First-principles data

## Sr3CrTi2O9 in C2/m
r2SCAN+U results
electron effective mass m*: 0.85 m_e

## Na2LiAuSe2 in Ibam
DFT-r2SCAN results
electron effective mass m*: 0.58 m_e

## triclinic CrCe6Si2S14 in P1
DFT-r2SCAN results
electron effective mass m*: 14.00 m_e

## SrPd4P6 in C2/c
DFT-r2SCAN results
electron effective mass m*: 0.26 m_e

## BaMnF5 in C2/c
r2SCAN+U results
electron effective mass m*: 15.00 m_e

## triclinic C9H5N3S in P-1
r2SCAN+rVV10 results
electron effective mass m*: 4.60 m_e

## orthorhombic AuLaSrSe2S in Cmcm
r2SCAN+rVV10 results
electron effective mass m*: 0.28 m_e

## tetragonal RhK2CsO4 in I-42m
DFT-r2SCAN results
electron effective mass m*: 7.00 m_e

## trigonal Sr2CN2F2 in P-3m1
DFT-r2SCAN results
electron effective mass m*: 0.62 m_e

## cubic PtNiF6 in Fm-3m
r2SCAN+U results
electron effective mass m*: 1.20 m_e

## tetragonal UNa3O4 in I4/mmm
r2SCAN+U results
electron effective mass m*: 4.50 m_e

## CdSiN2 in I-42d
DFT-r2SCAN results
electron effective mass m*: 0.33 m_e

## orthorhombic CuGd2NaS4 in Cmcm
DFT-r2SCAN results
electron effective mass m*: 0.78 m_e

## rhombohedral In3O7P in R3m
DFT-r2SCAN results
electron effective mass m*: 0.32 m_e

## trigonal U2CeBa3O9 in P3m1
r2SCAN+U results
electron effective mass m*: 3.90 m_e

## orthorhombic Au5Cs7O2 in Immm
DFT-r2SCAN results
electron effective mass m*: 0.44 m_e

## monoclinic BaLa2IrO8 in P2/m
DFT-r2SCAN results
electron effective mass m*: 11.00 m_e

## Sr3Pd2O6 in C2/c
DFT-r2SCAN results
electron effective mass m*: 8.20 m_e

## monoclinic CrNa3K3Br8 in C2/m
r2SCAN+U+rVV10 results
electron effective mass m*: 5.20 m_e

## tetragonal Cu2LiNaCl4 in I-42m
DFT-r2SCAN results
electron effective mass m*: 0.41 m_e

## orthorhombic ZnCaSrSbAs in Cmc21
r2SCAN+rVV10 results
electron effective mass m*: 0.19 m_e

## K2PrZr(PO4)3 in P213
DFT-r2SCAN results
electron effective mass m*: 9.10 m_e

## Be2(BO3)Br in R-3c
DFT-r2SCAN results
electron effective mass m*: 0.46 m_e

## triclinic C2H5KN3O4PS in P-1
r2SCAN+rVV10 results
electron effective mass m*: 4.80 m_e

## hexagonal TbPrH2I4 in P-6m2
r2SCAN+rVV10 results
electron effective mass m*: 1.10 m_e

## tetragonal WTiCrO6 in P42nm
r2SCAN+U results
electron effective mass m*: 1.30 m_e

## tetragonal CoK2CsO2 in I4/mmm
DFT-r2SCAN results
electron effective mass m*: 0.69 m_e

## rhombohedral SnNi2BiO6 in R3
r2SCAN+U results
electron effective mass m*: 0.69 m_e

## In5As3S3 in Pmm2
r2SCAN+rVV10 results
electron effective mass m*: 0.11 m_e

## monoclinic Mn3OF5 in C2/m
r2SCAN+U results
electron effective mass m*: 5.70 m_e

## rhombohedral Na4KCl5 in R-3m
DFT-r2SCAN results
electron effective mass m*: 0.43 m_e

## CsMgAuSe2 in Cmme
r2SCAN+rVV10 results
electron effective mass m*: 0.41 m_e